Simulation summary

[r²SCAN with HSE06's shift] non-crystalline Si₀.₇Ge₀.₁₆B₀.₁₄Ox (remark: a learned potential made the glass): theoretical E_g (Tauc) = 6.437 eV, RI at 633 nm = 1.498
[DFT (r2SCAN)] amorphous Zr75Ni25 (remark: a learned potential made the glass; this method failed its lab check): total thermal conductivity κ_tot at T = 300 K = 5.33 W/(m K), κ_e at 300 K = 4.71 W/(m K), κ_L(300 K) = 0.61 W/(m K)
[r²SCAN+rVV10] non-crystalline Ta₀.₆₁Bi₀.₂₉Al₀.₁Ox (remark: a learned potential made the glass): harmonic c_V at 500 K = 0.331 J/(g K), harmonic c_V at 600 K = 0.343 J/(g K)
[r²SCAN+rVV10] non-crystalline Ge–P–Te (39 at.% Ge, 5 at.% P and 56 at.% Te) (remark: a learned potential made the glass): density d = 5.39 g cm⁻³
[r²SCAN+rVV10] non-crystalline Sn₀.₄₅Al₀.₂₈In₀.₂₇Ox (remark: a learned potential made the glass; this method failed its lab check; its conductivities tend to be low): diffuson thermal conductivity (Allen-Feldman) at 300 K = 0.813 W/(m K), heat diffusivity at 300 K = 0.330 mm²/s
[r²SCAN+rVV10] non-crystalline silicon-carbon-nitrogen (82 at.% Si, 5 at.% C and 13 at.% N, 2.309 g/cm3) (remark: a learned potential made the glass): Young's modulus = 124.344 GPa, mean nearest-neighbour bond distance = 2.216 Å, energy of formation from the elements = 0.057 eV per atom, pressure = -3.668 GPa
[r²SCAN+rVV10] non-crystalline InGaHfOx (In:Ga:Hf = 78:13:9) (remark: a learned potential made the glass; this method failed its lab check; its conductivities tend to be low): diffuson thermal conductivity (Allen-Feldman) at 300 K = 0.786 W/(m K), heat diffusivity at 300 K = 0.314 mm²/s
[r²SCAN+rVV10] non-crystalline BiAlTeOx (Bi:Al:Te = 13:8:79) (remark: a learned potential made the glass): average Born effective charge of Al = 3.25 e, average Born effective charge of Bi = 4.43 e, average Born effective charge of O = -2.20 e, average Born effective charge of Te = 4.25 e
[r²SCAN+rVV10] non-crystalline HfAlLaOx (Hf:Al:La = 79:15:6) (remark: a learned potential made the glass): harmonic c_V at 100 K = 0.123 J/(g K), harmonic c_V at 150 K = 0.183 J/(g K), harmonic c_V at 200 K = 0.230 J/(g K), harmonic c_V at 250 K = 0.267 J/(g K), harmonic c_V at 300 K = 0.294 J/(g K), harmonic c_V at 400 K = 0.329 J/(g K)
[r²SCAN+rVV10] non-crystalline Si-Al-O-N (cation ratio Si:Al = 66:34, N/(N+O) = 0.65) (remark: a learned potential made the glass): density d = 3.01 g cm⁻³
[r²SCAN with HSE06's shift] non-crystalline tin indium gallium oxide (Sn₀.₇In₀.₂₄Ga₀.₀₆O₁.₈₅) (remark: a learned potential made the glass): RI at 633 nm = 2.087
[r²SCAN+rVV10] amorphous Zr50Bi25W25 oxide (remark: a learned potential made the glass): harmonic c_V at 500 K = 0.392 J/(g K), harmonic c_V at 600 K = 0.404 J/(g K)
[r²SCAN+rVV10] non-crystalline Ge–Se–S (6 at.% Ge, 37 at.% Se and 57 at.% S) (remark: a learned potential made the glass): electronic dielectric constant = 5.33, total static dielectric constant = 6.22
[r²SCAN+rVV10] non-crystalline Ge–Te–Se–S (15 at.% Ge, 29 at.% Te, 16 at.% Se and 40 at.% S) (remark: a learned potential made the glass; this method failed its lab check; its conductivities tend to be low): κ_AF at 100 K = 0.125 W/(m K), κ_AF at 150 K = 0.132 W/(m K), κ_AF at 200 K = 0.136 W/(m K), κ_AF at 250 K = 0.138 W/(m K), κ_AF at 400 K = 0.140 W/(m K), κ_AF at 500 K = 0.140 W/(m K)
[r²SCAN with HSE06's shift] non-crystalline Sn₀.₄₁Zn₀.₃₄Ga₀.₂₅Ox (remark: a learned potential made the glass): RI at 633 nm = 2.035
[hybrid DFT (HSE06)] non-crystalline Ge–Sb–Te (36 at.% Ge, 19 at.% Sb and 45 at.% Te) (remark: a learned potential made the glass): theoretical band gap excluding tail states = 1.208 eV
[r²SCAN+rVV10] amorphous Ge30As25Se45 (remark: a learned potential made the glass; its conductivities tend to be high): minimum thermal conductivity κ_min at 300 K from the Cahill model = 0.33 W/(m K), high-temperature limit of the Cahill-Pohl minimum thermal conductivity = 0.34 W/(m K), P-wave velocity V_P = 2.64 km/s, transverse acoustic velocity = 1.48 km/s
[r²SCAN+rVV10] non-crystalline SnZnWOx (Sn:Zn:W = 77:13:10) (remark: a learned potential made the glass): harmonic c_V at 100 K = 0.159 J/(g K), harmonic c_V at 150 K = 0.235 J/(g K), harmonic c_V at 200 K = 0.294 J/(g K), harmonic c_V at 250 K = 0.339 J/(g K), harmonic c_V at 300 K = 0.372 J/(g K), harmonic c_V at 400 K = 0.415 J/(g K)
[r²SCAN+rVV10] non-crystalline Nb₀.₅₈Si₀.₃₅Ti₀.₀₇Ox (remark: a learned potential made the glass): electronic dielectric constant = 3.56, total static dielectric constant = 14.2
[r²SCAN+rVV10] amorphous Al50Ta50 oxide (remark: a learned potential made the glass): average Born effective charge of Al = 3.11 e, average Born effective charge of O = -2.14 e, average Born effective charge of Ta = 5.45 e
[r²SCAN+rVV10] non-crystalline hafnium-oxygen (33.3 at.% Hf and 66.7 at.% O) (remark: a learned potential made the glass; this method failed its lab check; its conductivities tend to be low): κ_AF at 100 K = 0.422 W/(m K), κ_AF at 150 K = 0.583 W/(m K), κ_AF at 200 K = 0.706 W/(m K), κ_AF at 250 K = 0.797 W/(m K), κ_AF at 400 K = 0.944 W/(m K), κ_AF at 500 K = 0.990 W/(m K)
[DFT (r2SCAN)] amorphous MgAl2O4, Y on Al's site, mean over sites (remark: the same calculation in HSE06 failed its lab check; a learned potential made the glass): donor level (+/0) above E_v = 0.02 eV, acceptor level (0/-) above E_v = 4.59 eV
[r²SCAN with HSE06's shift] non-crystalline Sn₀.₅₃Si₀.₂₇Ga₀.₂Ox (remark: a learned potential made the glass): theoretical E_g (Tauc) = 3.074 eV, RI at 633 nm = 1.866
[r²SCAN with HSE06's shift] non-crystalline Si-B-Ca-Ba-O-N (cation ratio Si:B:Ca:Ba = 59:30:6:5, N/(N+O) = 0.08) (remark: a learned potential made the glass): theoretical E_g (Tauc) = 5.718 eV, RI at 633 nm = 1.558